DFT results

According to PBEsol, Sb_Sn (site 5 of 5) in ordered Sn₀.₅Ge₀.₄Si₀.₁ (Cm, no. 8) (10% Sb) has a mean density of states in a window of roughly ±0.4 eV centred on EF of 0.249 states/eV per atom. At the PBEsol level, Sn_Ca in Ca₂CuO₃ (Immm, no. 71) (1 in 10) shows a mean density of states in a window of roughly ±0.4 eV centred on EF of 0.155 states/eV per atom. At the HSE06 level, Nb₅Se₄ (I4/m, no. 87) shows a mean density of states in a window of roughly ±0.4 eV centred on EF of 0.395 states/eV per atom. At the N12 level, ZnW₈N₉ (Cc, no. 9) (middle pair) (remark: doubtful: the average over energy may be far from the value at the Fermi level itself, and can even change the other way) shows a mean density of states in a window of roughly ±0.4 eV centred on EF of 0.408 states/eV per atom. At the r2SCAN level, Ag₂CuAl (P2/m, no. 10) shows a mean density of states in a window of roughly ±0.4 eV centred on EF of 0.270 states/eV per atom. According to PBEsol, GaAl₃N₂As₂ (Pm, no. 6) has a mean density of states in a window of roughly ±0.4 eV centred on EF of 0.058 states/eV per atom. According to optB86b-vdW, Pt₂Ag (I4₁/amd, no. 141) (remark: doubtful) has a mean density of states in a window of roughly ±0.4 eV centred on EF of 0.388 states/eV per atom. At the r2SCAN level, Sc_In in Pd₅InSe (P4/mmm, no. 123) (1 in 4) shows a mean density of states in a window of roughly ±0.4 eV centred on EF of 0.399 states/eV per atom. At the HISS level, ZrCuAl₂ (C2/m, no. 12) shows a mean density of states in a window of roughly ±0.4 eV centred on EF of 0.220 states/eV per atom. At the r2SCAN level, Th₄Cu₃AgAs₄O₄ (I-42m, no. 121) shows a mean density of states in a window of roughly ±0.4 eV centred on EF of 0.038 states/eV per atom and a ΔE_mix vs. P4/nmm ThCuAsO and P4/nmm ThAgAsO of 15.90 meV per atom. At the r2SCAN+rVV10 level, a neutral Cu-on-Rh antisite in ScRhCuSi2 (I-4m2) (25-atom cell) shows a mean density of states in a window of roughly ±0.4 eV centred on EF of 0.473 states/eV per atom. According to HSE06, a neutral O interstitial in In5Bi (R32) (24-atom cell) (remark: doubtful: the cells may differ in a second way, such as a distortion that only some of them made, so their differences needn't come from the stated change) has a mean density of states in a window of roughly ±0.4 eV centred on EF of 0.404 states/eV per atom.